Calculated properties

Os2BSb (P21, no. 4) by r²SCAN (remark: doubtful: it includes the strain energy of another functional's geometry) -> E_form 0.4 eV per atom
Ga2NP (P3m1, no. 156) by PBEsol (remark: doubtful: it includes the strain energy of another functional's geometry) -> E_form -0.2 eV per atom
InGaTe2 (P-6m2, no. 187) by PBE+D4 -> E_form -0.3 eV per atom
Au2ZnHfS4 (I-42m, no. 121) by r²SCAN -> E_form -0.7 eV per atom
Ba3SnNb2O9 (P-3m1) by PBEsol -> E_form -2.7 eV per atom
Na2As2SnS6 (P-3, no. 147) by LDA (remark: doubtful: it includes the strain energy of another functional's geometry) -> E_form -0.6 eV per atom
Er2CH2 (I-4m2, no. 119) by PET-OMat-S (machine-learned potential) -> E_form -0.2 eV per atom
Ca2F3Cl (R3m) by PBEsol -> E_form -3.5 eV per atom
HfTiVN3 (I4mm) by optB88-vdW (remark: doubtful: it includes the strain energy of another functional's geometry) -> E_form -1.8 eV per atom
TiReS3Te (P3m1, no. 156) by r²SCAN (remark: doubtful: it includes the strain energy of another functional's geometry) -> E_form -0.6 eV per atom
CdHgZnS3 (P3m1, no. 156) by PBE+D3(BJ) -> E_form -0.6 eV per atom
Ga4P3As (Amm2) by PBEsol (remark: doubtful: it includes the strain energy of another functional's geometry) -> E_form -0.4 eV per atom
HfSSe, sheet by r²SCAN+SOC -> E_form -1.5 eV per atom
InAl3O6 (Pm) by PBE -> E_form -2.4 eV per atom
ZrPdTe4 (P2/m, no. 10) by WC (remark: doubtful: it includes the strain energy of another functional's geometry) -> E_form -0.5 eV per atom
BiNbAs2I2 (Imm2, no. 44) by PBE (remark: doubtful: it includes the strain energy of another functional's geometry) -> E_form -0.2 eV per atom